{"formula": "α-tungsten carbide", "measured": "a = 2.906, c = 2.837 Å (X-ray diffraction), density 15.72 g/cm³ (hexagonal)", "xc": "DFT (r2SCAN)", "cell parameter a [angstrom]": 2.917, "lattice constant c [angstrom]": 2.840, "mass per unit volume [g/cm³]": 15.54, "avg. NN distance r_NN [angstrom]": 2.203, "average distance between W and its 6 nearest neighbours [angstrom]": 2.203}